polar orthorhombic (Pca21) Hf0.5Zr0.5O2 with Lu on 6.25% of the cation sites and compensating vacancies on 1.56% of the O sites, (111) film at -2% biaxial strain, one quasi-random Hf15Zr15Lu2O63 cell, single domain, axis 1 the long one and 3 along the polarization as counted from fluorite
functional: r2SCAN+rVV10
remark: not checked against measurements
second-order elastic constant C11: 419 GPa
second-order elastic constant C22: 405 GPa
second-order elastic constant C33: 394 GPa
second-order elastic constant C23: 140 GPa
second-order elastic constant C13: 142 GPa
second-order elastic constant C12: 181 GPa

the gas-phase dissociation MoF4(NH2)⁻ → MoF3(NH2)⁻ + F
functional: ωB97M-V//ωB97X-D3(BJ)
remark: not checked against measurements
dissociation energy (T = 0 K): 5.53 eV

wz-Al₀.₇₅Sc₀.₂₅N:Zn,Zr with 8.33% Zn and 8.33% Zr as percentages of all cation sites, stress-free, one quasi-random Al28Sc12Zr4Zn4N48 cell, single domain
functional: LDA
remark: the same calculation in r2SCAN+rVV10 missed its lab check
d33: 35.9 pm/V
d31: -12.9 pm/V
d15: -3.3 pm/V
thin-film piezoelectric coefficient d33,f along c, substrate-clamped: 16.25 pm/V

diamond-cubic germanium (Fd3̄m, cubic), Ru_Ge
functional: HSE06
nearest-neighbour Ru–Ge distance, charge state 0: 2.38 Å
Ru dopant offset from the lattice site at q = 0: 0.08 Å
nearest-neighbour Ru–Ge distance, charge state -1: 2.35 Å
Ru dopant offset from the lattice site at q = -1: 0.10 Å

baddeleyite-type hafnium oxide, Fe_Hf, net spin 5 μB at charge +1 and 4 μB at charge 0
functional: r²SCAN
remark: the spin is unsure; one charge would lose its carrier to a band
mass-weighted structural difference ΔQ = (Σ mi ΔR_i²)^½ between charge states +1 and 0: 2.58 amu^½ Å
maximum atomic displacement between charge states +1 and 0: 0.16 Å

non-crystalline In–Ga–Zn oxide with [In]:[Ga]:[Zn] = 2:2:1, O atom (bonded to 1 Ga and 2 Zn; 2.98 Å from the defect) at interstitial H (charge +1; as a hydroxyl; nearest metals Zn at 2.4 Å, In at 2.4 Å, Zn at 2.6 Å, Ga at 2.7 Å and Zn at 2.9 Å)
functional: r²SCAN
remark: not checked against measurements; a learned potential made the glass; without the cell's charged background, about 0.2 eV higher per unit of positive charge; with the core hole its sign may differ
initial-state oxygen 1s core-electron binding energy minus its mean value in the film without defects: 0.25 eV
initial-state O 1s core-level shift (CLS) from the same atom's binding energy in the pristine structure: 0.23 eV

aqueous cleavage of the Si-N bond of Si(OSi(OH)3)(OH)2-NHSiH3 (a cluster model of nitride with silica on it) by HF, 3 further explicit waters, etchant at 1 mol/L, associative path
functional: PBE0-D3(BJ)/SMD//B3LYP-D4
remark: this method missed its lab check; the change with temperature is unreliable; ωB97M-V's Si-N barriers are far below those from measured etch rates
log10 of the per-bond transition state theory rate in s⁻¹ at 80 °C in 1 M etchant: 5.5

amorphous Al2O3 with 7.2 OH per nm², MoCl5 adsorbed on a full inhibitor layer of (dimethylamino)trimethylsilane (bound by SiMe3(NMe2) + H* → SiC3H9* + C2H7N; 2.7 per nm²), 1.11 nm² cell
functional: rev-vdW-DF2//r2SCAN+rVV10
remark: not checked against measurements; one patch of a glass that a learned potential made; the slab has a lower form
molecular adsorption energy (negative if bound): -0.58 eV

wurtzite GaN with La on 33.3% of the cation sites, (0001) film at 0% biaxial strain, one quasi-random Ga32La16N48 cell, single domain
functional: r²SCAN
remark: not checked against measurements
piezoelectric tensor component e33: 0.95 C/m2
piezoelectric tensor component e31: -0.95 C/m2
piezoelectric tensor component e15: -0.68 C/m2
e31,f: -1.40 C/m2

gas-phase dissociation AcOnBu⁺ (rearranged) → CH3CH2CH2CHOC(O)CH3⁺ + H, parent molecule: butyl acetate
functional: ωB97M-V//ωB97X-D3(BJ)
remark: not checked against measurements
dissociation energy (T = 0 K): 1.66 eV

amorphous Si₃N₄, surface groups: 4.3 NH₂/nm² + 4.3 NH/nm², reaction N-H* + Ti(NMe2)4 → N-Ti(NMe2)3* + HNMe2 (Ti(NMe2)4 = tetrakis(dimethylamido)titanium) at a full inhibitor layer of acetic acid (bound by AcOH + NH2* → C2H3O2* + NH3; 4.3 per nm²), 1.16 nm² cell
functional: optB88-vdW//r2SCAN+rVV10
remark: not checked against measurements; its edge-sharing tetrahedra may be unusually reactive; one patch of a glass that a learned potential made; the slab has a lower form
apparent barrier (transition state vs. separated reactants): 0.45 eV
activation barrier from the adsorbed state: 1.57 eV
TS energy on the inhibited surface relative to that on the uninhibited surface, each at its best site: 1.04 eV
energy change of reaction from isolated reactants to adsorbed products: 0.39 eV
reaction energy from the separated reactants to the separated products: 0.25 eV

Σ3 (111)[1-10] symmetric tilt grain boundary in diamond-cubic C
functional: r²SCAN
minimum C-C distance: 1.54 Å

non-crystalline In–Ga–Zn oxide with [In]:[Ga]:[Zn] = 3:1:2, O atom (neighbours Ga at 1.86 Å (which has 4 O), Ga at 1.96 Å (4 O), In at 2.27 Å (5 O), In at 2.57 Å (6 O); 2.08 Å from the defect) at an O vacancy (charge 0; the missing O was bonded to 1 In, 2 Ga and 1 Zn; nearest metals In at 1.7 Å, Ga at 2.0 Å, Zn at 2.1 Å, Ga at 2.2 Å and In at 3.7 Å), 1 eV broadening, energy scale calibrated to ZnO's measured peak
functional: r2SCAN with half a core hole
remark: not checked against measurements; a learned potential made the glass; it may ionize in a larger cell
O K-edge absorption cross section at the 1st of 3 peaks: 1.13 Mb
O K-edge XAS peak cross-section (peak 2 of 3): 0.95 Mb
maximum cross-section of the 3rd of 3 peaks in the O K-edge absorption spectrum: 0.74 Mb

non-crystalline In–Ga–Zn oxide with [In]:[Ga]:[Zn] = 10:1:1, O atom (bonded to 4 In; 2.36 Å from the defect) at an O vacancy holding one H (charge -1; as H on metal; the missing O was bonded to 4 In; nearest metals In at 2.2 Å, In at 2.4 Å, In at 2.5 Å, In at 2.6 Å and In at 2.6 Å)
functional: r²SCAN
remark: not checked against measurements; a learned potential made the glass; it may ionize in a larger cell; metals trap two of the electrons, and in HSE06 such forms are almost never as stable as charge +1; without the cell's charged background, about 0.2 eV higher per unit of positive charge; with the core hole its sign may differ
initial-state oxygen 1s core-electron binding energy minus its mean value in the film without defects: 0.33 eV
initial-state O 1s core-level shift (CLS) from the same atom's binding energy in the pristine structure: 0.16 eV

sp²-hybridized amorphous BN, one H2 molecule, at one cell's bottleneck, in a ring of 7 B and 7 N atoms, centred 2 Å from the nearest atom of the undisturbed glass, closest contact H to N 1.93 Å, at the transition state
functional: r2SCAN+rVV10
remark: the glass is a bond-switching model; for the intact gas, which may also react with the glass
QTAIM charge of the molecule: -0.05 e
molecular bond length: 0.735 Å
maximum displacement d_max of any glass atom: 0.24 Å
strain energy E_strain of the host glass: 0.38 eV

Si-doped polar orthorhombic Hf₀.₅Zr₀.₅O₂ (Pca2₁) with Si on 9.38% of cation sites, stress-free, one quasi-random Zr15Hf14Si3O64 cell
functional: r2SCAN+rVV10
mass per unit volume: 7.769 g/cm^3
effective frequency of the polar phonons: 259 cm-1

OH-terminated amorphous SiO₂ (4.1 OH nm⁻²), reaction [C2H3O2]* + MoO2Cl2 → Cl* + [C2H3O2]MoO2Cl at a full inhibitor layer of acetic acid (bound by AcOH + OH* → C2H3O2* + H2O; 3.4 per nm²), 1.45 nm² cell
functional: ωB97M-V//r2SCAN+rVV10
remark: not checked against measurements; one patch of a glass that a learned potential made; the slab has a lower form
reaction energy from the separated reactants to the separated products: 0.32 eV

orthorhombic antipolar Hf₀.₅Zr₀.₅O₂ (space group No. 61, Pbca) containing lanthanum on 6.25% of its cation sites and charge-balancing oxygen vacancies on 1.56% of its O sites, clamped to the polar phase's (111) plane at +1% biaxial strain, in its own lowest orientation, one quasi-random Hf15Zr15La2O63 cell
functional: r²SCAN
remark: not checked against measurements
calculated bandgap energy (counting any defect levels): 4.21 eV

the reaction HBr* → Br* + H* on Mo(110)
functional: rev-vdW-DF2
remark: not checked against measurements
energy of reaction with all species adsorbed separately: -2.56 eV

a shorted capacitor of polar (Pca21) Hf0.5Zr0.5O2 (111) between Ru(0001) electrodes, 6 cation planes thick, ordered alloy, hcp Ru strained to fit the film, abrupt single-domain model, polarization counted from cubic fluorite, with 1/2 O removed and 1/2 F added for each outermost cation at its top interface, polarized away from the top interface, planes counted from the interface that the polarization points away from
functional: r2SCAN+rVV10
remark: not checked against measurements
N(EF) in cation plane 1: 0.11 per eV per cation
N(EF) in cation plane 2: 0.0055 per eV per cation
N(EF) in cation plane 3: 0.00031 per eV per cation
N(EF) in cation plane 4: 0.00038 per eV per cation
N(EF) in cation plane 5: 0.0072 per eV per cation
N(EF) in cation plane 6: 0.14 per eV per cation

amorphous InGaZnO4, O atom (bonded to 1 In and 2 Ga; 3.50 Å from the defect) at interstitial H (charge +1; as a hydroxyl; nearest metals Ga at 2.4 Å, Zn at 2.6 Å, Ga at 2.6 Å, Ga at 3.1 Å and Zn at 3.1 Å)
functional: HSE06 on r2SCAN geometries
remark: such values missed their lab check; a learned potential made the glass
C_Q(¹⁷O): 5.44 MHz

gas-phase reaction Hf(MeCp)2(CH3)2 + cyclo[OSiH2OSiH2] → Hf(OSiH2OSiH2CH3)(MeCp)2(CH3), second reactant: a molecular model of a siloxane ring of two Si; surface modeled: silica
functional: transition-state theory with Eckart tunneling on PW6B95-D3(BJ)//ωB97X-D3(BJ)
remark: not checked against measurements; overstated, as the saddle lies below the reactants
log10 of the high-pressure-limit rate constant (cm³ molecule⁻¹ s⁻¹) at 100 °C: -15.5
log10 of the high-pressure-limit rate constant (cm³ molecule⁻¹ s⁻¹) at 200 °C: -15.7
log10 of the high-pressure-limit rate constant (cm³ molecule⁻¹ s⁻¹) at 300 °C: -15.8
log10 of the high-pressure-limit rate constant (cm³ molecule⁻¹ s⁻¹) at 400 °C: -15.9

gas-phase reaction Al(Me-amd)Cl2 → Al(Me-amd)Cl + Cl, Me-amd: N,N'-dimethylacetamidinate
functional: r2SCAN+rVV10//PBE0-D3(BJ)
remark: not checked against measurements
reaction enthalpy at 298 K: 510.2 kJ mol⁻¹

c-silicon, (Cᵢ + Zn_Si) complex, charge -1, spin 1/2, about C2v symmetry, nucleus: C with 2 Si at 1.79 to 1.80 Å and 1 Zn at 1.94 Å, part of the defect and with the most spin
functional: r2SCAN on HSE06 geometries
remark: a lower, rearranged state exists
N↑ − N↓ in the atom's Voronoi cell: 0.569 electrons

Al (Fm-3m), in compression along [110], other stresses relaxed
functional: r²SCAN
(V − V0)/V0 at 0.8% strain in compression: -0.3 %
(V − V0)/V0 at 2% strain in compression: -0.8 %
(V − V0)/V0 at 4% strain in compression: -1.6 %
(V − V0)/V0 at 6% strain in compression: -2.4 %
(V − V0)/V0 at 8% strain in compression: -3.3 %
(V − V0)/V0 at 10% strain in compression: -4.2 %

reaction Rh(EtCp)(chd)* → Rh(EtCp)* + chd* on Rh(211), chd: 1,3-cyclohexadiene
functional: RPBE//rev-vdW-DF2
remark: this method puts whole depositions too far uphill
energy of reaction with all species adsorbed separately: -2.20 eV

gaseous MoO2I, name: iododioxomolybdenum
functional: ωB97X-D3(BJ)
Hirshfeld charge of the molybdenum atom: 0.79 e
q_Hirshfeld per O atom: -0.34 e
Hirshfeld charge of the iodine atom: -0.12 e
Hirshfeld spin population on the Mo atom: 0.92
integrated spin density on each O atom (Hirshfeld partitioning): 0.04
Hirshfeld spin population on the I atom: 0.01

amorphous In-Zn oxide (In:Zn = 1:5), O atom (bonded to 1 In and 3 Zn; 3.88 Å from the defect) at interstitial H (charge +1; as a hydroxyl; nearest metals Zn at 2.4 Å, Zn at 2.4 Å, Zn at 2.6 Å, Zn at 2.7 Å and Zn at 2.7 Å)
functional: LAK on r2SCAN geometries
remark: such values missed their lab check; a learned potential made the glass
C_Q(¹⁷O): -2.74 MHz

bixbyite In2O3 (Ia-3), Cr on In's site, on the In site with 6 O neighbours at a mean 2.18 Å, net spin 2 μB at charge +1 and 3 μB at charge 0, in a metastable form at charge +1
functional: DD-r2SCAN
remark: such values missed their lab check
vertical photoluminescence energy for electron capture at charge +1: 1.36 eV
optical ionization energy (vertical) for electron detrapping from charge 0: 3.25 eV

[TeOF₅(OH)]²⁻ dianion in the aqueous phase, pentagonal bipyramidal, singlet
functional: B3LYP-D4/C-PCM with no outer waters
smallest bond length between Te and F: 2.031 Å
largest tellurium–fluorine bond distance: 2.049 Å
length of the terminal Te–oxo bond: 1.841 Å
bond length R(Te–OH): 1.960 Å

CsHgBr₃ (Pm3̄m, cubic), r2SCAN structure
functional: LAK
remark: without dispersion, so weakly bound layers or chains may lie too far apart; its Fermi surface is small, so slight doping could change this greatly
mean Fermi velocity vF: 4.77 ×10⁵ m/s

C₆H₅O₃⁻ binding to [Fe(H₂O)₆]³⁺ in water to give [Fe(C₆H₅O₃)(H₂O)₄]²⁺ with release of 2 H₂O, ligand, in any protonation state: maltolate
functional: ωB97M-V/SMD//B3LYP-D4 with no outer waters
remark: this method missed its lab check; the method's mean absolute error on like measurements is 8.1 log units
binding constant expressed as log10 K at 25 °C: 29.4
standard Gibbs free energy change for the reaction at 25 °C: -167.7 kJ mol⁻¹